First-principles data

interstitial oxygen at the coincidence boundary between RuAl(110) and the N-terminated TiN(111) surface (ground-state solute site, one solute per 1.64 nm² of interface, lattice-matched at 13:21 surface cells with a 11.3° twist, TiN strained by 1.7% and -1.2%) was studied in r2SCAN (remark: an idealized interface, with no sites tried inside the TiN), where its d_min(O-Al) at the O solute equals 1.77 Å, its d_min(O-Ru) at the O solute equals 2.03 Å, its Bader charge of solute O equals -1.45 e and its Voronoi polyhedral volume of the O solute atom equals 8.8 Å³. Hf on W's site in 2H-WSe2 (P63/mmc) was studied in r2SCAN+rVV10, where its Q_Bader(Hf), q = -1 equals 1.81 e and its Q_Bader(Hf), q = -2 equals 1.78 e. the gas-phase reaction Si(NMe2)3(dmae) → Si(NMe2)3 + dmae (dmae: 2-dimethylaminoethoxo) was studied in CCSD(T)//PBE0-D3(BJ) (remark: not checked against measurements), where its bond dissociation enthalpy (BDE) at 298 K equals 513.0 kJ mol⁻¹. Within transition-state theory on optB88-vdW//r2SCAN+rVV10, the reaction Hf(NMe2)4 → C8H23HfN4* + H* (by C-H scission; Hf(NMe2)4 = tetrakis(dimethylamido)hafnium) at a full inhibitor layer of acetylacetone (enol) (bound by Hacac → C5H7O2* + ½ H2; 2.5 per nm²), less one molecule per cell, on bare ruthenium(0001) (at a gas pressure of 10 Pa, in a 1.57 nm² simulation cell) (remark: not checked against measurements; with estimated vibrations) is found to have a log10 of the first-order rate constant for reaction of the adsorbed species, in s⁻¹, at 250 °C of 4.1.